Calculated properties

At the DFT-PBEsol level, a (100) slab of Ti2Se [C2/m, no. 12] (13.7 Å film) shows an electron work function of 4.15 eV.
At the DFT-r2SCAN level, a (010) film of VCr (about 10 Å thick ({110} on the underlying cubic axes), with W for the outermost Cr) shows an electron work function of 5.25 eV.
According to vdW-DF3-opt2, a (110) slab of Hf2ZrC3 [I4/mmm, no. 139] (4.6 Å film) (remark: doubtful) has an electron work function of 3.37 eV.
At the DFT (LDA) level, a (11-20) slab of ScNbN2 [P6_3/mmc, no. 194] (7.6 Å film) shows an electron work function of 3.53 eV.
According to DFT-PBEsol, a (100) slab of ordered Ta0.5Nb0.5C [P4/nmm, no. 129] (9.4 Å film) has an electron work function of 4.00 eV.
According to DFT-HSE06, the (001) surface of Ba2TaO4 [I4/mmm] (6.6 Å film) has an electron work function of 2.52 eV.
At the GAM level, a (001) slab of V3Cu2 [I4/mmm, no. 139] (6.9 Å film) shows an electron work function of 4.39 eV.
According to DFT-PBEsol, a (110) slab of Fe4ZnGa [C2/m, no. 12] (3.5 Å film) has an electron work function of 4.05 eV.
According to rev-vdW-DF2, a (0001) slab of Ag3Sn [P6_3/mmc, no. 194] (9.5 Å film) (remark: doubtful) has an electron work function of 4.59 eV.
At the HISS level, a (11-20) slab of ordered ScTe0.5Se0.5 [P-6m2, no. 187] (5.8 Å film) (remark: doubtful) shows an electron work function of 3.09 eV.
At the DFT (LDA) level, a (10-10) slab of ZrNi2Sn [P6_3/mmc, no. 194] (11.0 Å film) shows an electron work function of 3.94 eV.
According to HSEsol, a (10-10) slab of WTi2O6 [P-31m, no. 162] (12.9 Å film) (remark: doubtful: this k-mesh is coarse for a metal) has an electron work function of 3.19 eV.
According to DFT-HSE06, the (100) surface of YGe [Pnma] (15.8 Å film) has an electron work function of 2.30 eV.
According to rMS-RPBEl, a (010) slab of Y2PdGe [Amm2, no. 38] (11.6 Å film) has an electron work function of 3.11 eV.
According to DFT-PBEsol, the (100) surface of Ta7Nb [I4/mmm] (7.0 Å film) has an electron work function of 4.87 eV.
At the MS-PBEl level, a thin (100)-oriented layer of MnAl (manganese aluminum) (about 8 Å thick (on the ordered crystal's own axes), with In for the outermost Al) (remark: doubtful) shows an electron work function of 4.33 eV.
At the DFT-PBEsol level, a (110) slab of Mg4AgGa5 [P4/mmm, no. 123] (8.4 Å film) shows an electron work function of 3.98 eV.
According to DFT-r2SCAN, a (10-10) slab of SrCaGe [P-62m, no. 189] (13.9 Å film) (remark: doubtful) has an electron work function of 2.22 eV.
According to mBEEF, a (010) slab of Ti3Se [Cmcm, no. 63] (4.7 Å film) has an electron work function of 3.77 eV.
At the r2SCAN+SOC level, a (001) slab of Au6CuAl2 [Fmmm, no. 69] (18.6 Å film) shows an electron work function of 4.79 eV.
At the DFT-PBEsol level, a (10-11) slab of Ti7Co6 [R-3m, no. 166] (8.3 Å film) shows an electron work function of 3.89 eV.
According to HSE12, a thin (100)-oriented layer of Sc4GeS3 (about 8 Å thick) (remark: doubtful: this k-mesh is coarse for a metal) has an electron work function of 3.02 eV.
At the DFT (LDA) level, the (110) surface of Ti3Cu2 [I4/mmm] (8.7 Å film) shows an electron work function of 4.29 eV.
At the DFT-HSE06 level, a (001) slab of CaIrGaAl [C2/m, no. 12] (21.3 Å film) shows an electron work function of 3.85 eV.